DFT results

Task: estimate the r2SCAN result for a neutral Nb vacancy defect in ZrNbF6 [Fm-3m, No. 225] (32-atom cell, from the pure elements).
Answer: defect formation energy -2.27 eV

Q: What does HSE06@PBE give for the (110) surface of BaSrF2Cl2 [Imma, No. 74] (4.3 Å film)?
A: The calculated minimum vertical band gap is 6.868 eV.

Task: estimate the PBE result for SnGe2SeTe2 [Cm, No. 8].
Answer: calculated minimum vertical band gap 0.381 eV

Q: What does MACE-MPA-0 (machine-learned potential) give for MnTiSb2 [P-3m1]?
A: The elastic stiffness c44 is 74.03 GPa, the Poisson's ratio ν_H in the Hill approximation is 0.246, the v_L (polycrystal) is 3.965 km/s, the transverse sound velocity v_t of the polycrystalline aggregate is 2.301 km/s and the Debye temperature Θ_D from the average sound velocity is 275.2 K.

Task: estimate the PBE0@PBE result for a two-dimensional crystal of GaS [R-3m, No. 166] (2 layers).
Answer: EA 3.24 eV

Task: estimate the HSE06@PBE result for a two-dimensional crystal of HfSeS [P3m1, No. 156] (3 layers).
Answer: calculated band gap 1.40 eV

Q: What does MS2 give for a Ta dopant on a Sn site (site 2 of 4) in ordered SnS1.25Se0.75 [P3m1, No. 156] (25% Ta) (remark: doubtful: the moment doesn't fit the electron count, so bands are partly filled on this k-mesh)?
A: The net magnetic moment of the simulation cell (spin only) is 0.627 μB and the max. atomic spin moment m_s is 0.427 μB.

Q: What does r2SCAN give for the (001) surface of WGe2 [I4/mmm] (8.2 Å film) (remark: doubtful: it includes the strain energy of another functional's geometry)?
A: The specific surface energy is 1.62 J/m2.

Q: What does LDA give for rock-salt NbC?
A: The average DOS within approximately ±0.2 eV of the Fermi level is 0.374 states/eV per atom and the average Fermi velocity is 7.978 10⁵ m/s.

Q: What does r2SCAN give for the (110) surface of TiTaGe2Si2 [F222, No. 22] (4.2 Å film) (remark: doubtful: it includes the strain energy of another functional's geometry)?
A: The specific surface energy is 1.30 J/m2.

Task: estimate the r2SCAN+rVV10 result for the (11-20) surface of ordered HgSe0.5Te0.5 [R3m, No. 160] (9.1 Å film) (remark: doubtful: it includes the strain energy of another functional's geometry).
Answer: specific surface energy 0.23 J/m2

Q: What does r2SCAN give for a neutral O vacancy defect in MgO (54-atom cell)?
A: The calculated max. energy gap near E_F is 3.267 eV and the calculated electronic gap between occupied and empty levels is 3.267 eV.
Measurements on undoped MgO (rock-salt, Fm-3m) find a band gap of 7.8 eV (approximate).